Compound  System  Functional  Remark  RA_doped − RA_clean [fΩ m²]  RA product [fΩ m²]  Average reflection probability R [%]  Landauer G/A [×10¹⁵ S/m²]
B at the Σ7 (321)[-111] symmetric tilt grain boundary in bcc Mo  interstitial, 2.69 solute atoms per nm²  LAK + Landauer transport  the same calculation in r2SCAN missed its lab check on pure metals' clean boundaries; the solute changed the boundary's structure; may not be converged  0.098  0.899  50.7  0.5643
Co-decorated (10-13)[1-210] symmetric tilt grain boundary in hcp Ru  substituted for Ru, areal solute concentration 2.25 atoms/nm²  r2SCAN + Landauer transport  this method missed its lab check on pure metals' clean boundaries; the functionals differ widely on the added resistance; what a magnetic solute adds depends strongly on the functional; the functionals differ on the solute's moment; may not be converged  0.039  0.357  38.6  1.080
P at the Σ3(111)[1-10] symmetric tilt CTB of fcc Cu  substituted for Cu, areal solute concentration 6.02 atoms/nm²  PBEsol + Landauer transport  the same calculation in r2SCAN missed its lab check on pure metals' clean boundaries; the solute hardly binds there; the solute's site lies off the boundary plane; may not be converged  0.271  0.297  24.9  0.8374
B-doped Σ5 (210)[001] symmetric tilt grain boundary in fcc Rh  at interstitial sites, 1.24 atoms nm⁻² of solute  r2SCAN + Landauer transport  this method missed its lab check on pure metals' clean boundaries; may not be converged  0.012  0.321  43.0  1.341
Σ9(221)[1-10] STGB in CsCl-type NiAl with Cl substituted for Ni  GB solute coverage = 4.06 atoms nm⁻²  PBEsol + Landauer transport  the same calculation in r2SCAN missed its lab check on pure metals' clean boundaries; a lower structure may exist; the solute changed the boundary's structure; may not be converged  0.87  1.93  67.2  0.3485
substitutional W (Si site) at the (110) twin boundary of NiSi in the MnP structure  GB solute coverage = 1.47 atoms nm⁻²  r2SCAN + Landauer transport  this method missed its lab check on pure metals' clean boundaries; may not be converged  0.39  1.56  48.6  0.3109
sulfur incorporated on the aluminum sublattice at the Σ5 (210) symmetric tilt grain boundary about [001] in CsCl-type RuAl  GB solute coverage = 0.84 atoms nm⁻²  LAK + Landauer transport  the same calculation in r2SCAN missed its lab check on pure metals' clean boundaries; may not be converged  0.27  2.22  74.6  0.3368